At the r2SCAN+rVV10 level, H2O on clean Ni(111) (coverage 1.20 per nm², intact) (remark: this method missed its lab check) shows an energy of adsorption, negative when adsorption is favorable of -0.59 eV. According to rev-vdW-DF2, AlEt3 adsorbed on bare C54-TiSi2(001) (coverage 0.64 per nm², intact) (remark: not checked against measurements; the thin slab distorts; counts from the monomer, though the vapour can be largely dimers; the surface is metastable, as it has a lower form) has an energy of adsorption, negative when adsorption is favorable of -2.10 eV. At the rev-vdW-DF2 level, AlCl2F on the mixed aluminum/cobalt-terminated CoAl (110) surface (remark: this method missed its lab check; some starts fell apart, so it may be short-lived) shows an E_ad (negative = bound) of -2.04 eV and a ΔE_f [Al(s), HCl(g), HF(g), H2(g) reference] of -5.28 eV. According to rev-vdW-DF2//r2SCAN+rVV10, CoCp2 adsorbed on a free monolayer of MoS2, with one top S in 16 missing (coverage 0.72 per nm², intact) (remark: not checked against measurements; the gap nearly closes, so it's sensitive to the cell and method) has an energy of adsorption, negative when adsorption is favorable of -1.16 eV. According to r2SCAN+rVV10, SiMe3Cl adsorbed on Si(111), with one H on each top Si atom (coverage 0.87 per nm², intact) (remark: not checked against measurements) has an energy of adsorption, negative when adsorption is favorable of -0.27 eV. At the optB88-vdW//rev-vdW-DF2 level, Si2H6 adsorbed on Mo(110) already carrying 3.6 Br adatoms per square nanometre (1.12 nm² cell) (remark: the same calculation in rev-vdW-DF2 missed its lab check on clean surfaces; it may split as it lands) shows an E_ad (negative = bound) of -1.89 eV. According to ωB97M-V//r2SCAN+rVV10, hydroxylated rutile SnO2(110) with 4.7 terminal OH and 4.7 bridging OH per nm², with H2 adsorbed (coverage 0.78 per nm², intact) (remark: not checked against measurements; depends on the slab's thickness) has an energy of adsorption, negative when adsorption is favorable of -0.08 eV. According to RPA+rSE@PBEsol//r2SCAN+rVV10, AlMe2Cl adsorbed on β-Si3N4(0001) with 6.0 Si-H and 6.0 NH per nm² (coverage 0.67 per nm², intact) (remark: not checked against measurements; counts from the monomer, though the vapour can be largely dimers) has an energy of adsorption, negative when adsorption is favorable of -1.14 eV.